Task: estimate the DFT-r2SCAN result for Ta4Nb4Mo3 (space group C2/m).
Answer: shear modulus G 52.6 GPa, E-modulus 146 GPa, negative ratio of transverse to axial strain 0.38, theoretical density 12.1 g/cc, inverse volume compressibility 207 GPa and A^U 0.48

Task: estimate the r²SCAN with spin–orbit coupling result for C24H32Lu2O22 (space group P-1).
Answer: r2SCAN+SOC band gap 3.45 eV

Q: What does DFT-r2SCAN give for Ba2EuMoO6 (space group Fm-3m)?
A: The net magnetic moment μ is 0.70 μB/atom.

Task: estimate the DFT-r2SCAN result for ScGa2Si (space group P4/mmm).
Answer: V/N 16.6 Å³/atom

Q: What does r²SCAN+rVV10 give for C10H10FN2O2V (space group C2/c)?
A: The m_e* at 22° from [10−1] is 22 m₀, the m_e* at 2° from [101] is 40 m₀ and the m_e* along b is 48 m₀.

Q: What does DFT-r2SCAN give for NiIrPt2 (space group Cmmm)?
A: The reflectivity at 450 nm is 69 %, the reflectivity at 550 nm is 73 %, the reflectivity at 633 nm is 75 % and the reflectivity at 650 nm is 75 %.

Q: What does r²SCAN+rVV10 give for BaCdSbF (space group P4/nmm)?
A: The conduction-band effective mass parallel to the ab plane is 0.14 m₀ and the electron effective mass along c is 2.8 m₀.

Task: estimate the r²SCAN+rVV10 result for C8H14S4 (space group P-1).
Answer: formation energy -0.08 eV per atom

Q: What does DFT-r2SCAN give for Zr2CoNiIr2Al2 (space group P-4m2)?
A: The V/N is 15.1 Å³/atom.

Q: What does DFT-r2SCAN give for Ta4GaGeC2 (space group P-6m2)?
A: The shear modulus G is 103 GPa, the E-modulus is 266 GPa, the negative ratio of transverse to axial strain is 0.29, the theoretical density is 13 g/cc, the inverse volume compressibility is 214 GPa and the A^U is 1.2.

Task: estimate the DFT-r2SCAN result for LaPd2In3 (space group P6/mmm).
Answer: electronic density of states at the Fermi level N(E_F) 0.45 per eV per atom

Task: estimate the DFT-r2SCAN result for LaYMg2Au4 (space group R-3m).
Answer: mean Bader atomic volume of lanthanum 22.1 Å^3, mean Bader atomic volume of yttrium 15.0 Å^3, mean Bader atomic volume of magnesium 6.9 Å^3 and mean Bader atomic volume of gold 31.4 Å^3

Q: What does DFT-r2SCAN give for La2PtAu3Ga4 (space group P-4m2)?
A: The CIELAB lightness is 81, the a* value is -4, the b* is 12 and the C*_ab is 12.

Task: estimate the DFT-r2SCAN result for Zr4TiN5 (space group I4/m).
Answer: formation energy -1.90 eV per atom

Q: What does DFT-r2SCAN give for Ag2HgSiSe2S2 (space group Fmm2)?
A: The Pugh ratio (K/G) is 3.72, the compressional wave velocity is 3.64 km s⁻¹, the sound velocity v_T (shear mode) is 1.62 km s⁻¹, the average elastic wave velocity v_m is 1.83 km s⁻¹, the Debye temperature θ_D is 188 K and the minimum lattice thermal conductivity is 0.46 W m⁻¹ K⁻¹.

Q: What does DFT-r2SCAN give for HfZr6Bi2 (space group P-62m)?
A: The optical absorption per unit volume of a small spherical particle in water between 400 and 700 nm is 15 μm²/μm³ and the optical absorption per unit volume of a small spherical particle in water between 700 and 1350 nm is 4.0 μm²/μm³.

Task: estimate the r²SCAN+U result for fayalite (iron(II) orthosilicate).
Answer: Fe 3d PDOS per atom integrated over occupied states 6.2, Fe 3d-band center vs. VBM (occupied states) -3.44 eV, Si 3p PDOS per atom integrated over occupied states 0.9, Si 3p-band center vs. VBM (occupied states) -6.20 eV, O 2p PDOS per atom integrated over occupied states 5.2 and O 2p-band center vs. VBM (occupied states) -4.68 eV

Task: estimate the DFT-r2SCAN result for CaRh2Zn2 (space group P4/mbm).
Answer: electronic density of states at the Fermi level N(E_F) 0.34 per eV per atom

Q: What does r²SCAN+rVV10 give for Sr2InGeSe5 (space group Cmc21)?
A: The Se 4p PDOS per atom integrated over occupied states is 4.8 and the band center ε_4p − E_F of occupied Se states is -3.38 eV.

Task: estimate the r²SCAN+rVV10 result for K2CuNbSe4 (space group Fddd).
Answer: mean Bader atomic volume of potassium 22.6 Å^3, mean Bader atomic volume of copper 15.0 Å^3, mean Bader atomic volume of niobium 15.3 Å^3 and mean Bader atomic volume of selenium 38.0 Å^3

Task: estimate the DFT-r2SCAN result for Rb4PbU3O12 (space group Im-3m).
Answer: valence-band separation E_v1 − E_v2 0.37 eV

Q: What does r²SCAN+rVV10 give for C14H11Br2N3O2 (space group P-1)?
A: The hole effective mass at 3° from the a axis is 33 m₀.

Q: What does DFT-r2SCAN give for Ba3InSn2O9 (space group P-3m1)?
A: The ħω_p is 1.32 eV, the Fermi velocity v_F (rms) is 1.55 ×10⁵ m/s, the λ × ρ_0 is 47.2 ×10⁻¹⁶ Ω m², the smallest principal plasma frequency is 1.00 eV, the ħω_p (max) is 1.45 eV and the ρ × λ (best axis) is 39.5 ×10⁻¹⁶ Ω m².

Task: estimate the DFT-r2SCAN result for Ti6Co5Pt (space group Immm).
Answer: ħω_p 3.32 eV, Fermi velocity v_F (rms) 2.92 ×10⁵ m/s, λ × ρ_0 14.1 ×10⁻¹⁶ Ω m², smallest principal plasma frequency 3.16 eV, ħω_p (max) 3.52 eV and ρ × λ (best axis) 12.7 ×10⁻¹⁶ Ω m²

Q: What does DFT-r2SCAN give for Y2PdSn6 (space group Cmmm)?
A: The shear modulus G is 39.2 GPa, the E-modulus is 98.7 GPa, the negative ratio of transverse to axial strain is 0.26, the theoretical density is 7.35 g/cc, the inverse volume compressibility is 68.0 GPa and the A^U is 0.14.

Task: estimate the r²SCAN+U result for Ba2Co3F10 (space group C2/m).
Answer: mean Bader atomic volume of barium 22.9 Å^3, mean Bader atomic volume of cobalt 9.1 Å^3 and mean Bader atomic volume of fluorine 13.3 Å^3

Q: What does DFT-r2SCAN give for Na4U3TiN8 (space group C2)?
A: The electric field gradient V_zz at Ti is 3.58 ×10²¹ V/m², the EFG asymmetry parameter η at the Ti site is 0.69, the magnitude of C_Q(Ti) is 21.4 MHz and the highest-frequency Ti NQR line is 4.34 MHz.

Task: estimate the r²SCAN+U result for Rb3CrF7 (space group P4/mbm).
Answer: DOS effective mass m_d* of the conduction band 16 m₀, electron effective density of states (Nc) at 300 K 1.5e+21 cm⁻³, CB1–CB2 separation within the CBM spin channel 1.43 eV, m_h 6.0 m₀, valence-band density-of-states effective mass 27 m₀ and N_V (300 K) 3.5e+21 cm⁻³

Q: What does DFT-r2SCAN give for Y2CrFe (space group R3m)?
A: The shortest Cr–Fe bond length is 2.29 Å, the shortest Y–Fe bond length is 2.98 Å and the shortest Y–Cr bond length is 3.05 Å.

Task: estimate the r²SCAN shifted to the HSE06 gap result for RbCoScS3 (space group P21/m).
Answer: calculated E_onset − E_g 0.52 eV, direct absorption edge (α = 10 μm⁻¹) 2.75 eV, absorption coefficient at 589 nm from direct transitions 0.00 per μm and ideal solar cell efficiency η (thickness L = 0.5 μm, direct absorption) 6.3 %

Q: What does DFT-HSE06 give for CaBi2RuO6 (space group C2)?
A: The calculated electronic band gap is 1.73 eV.

Task: estimate the DFT-r2SCAN result for Ce3PN5 (space group I4/mcm).
Answer: calculated min. direct gap 0.16 eV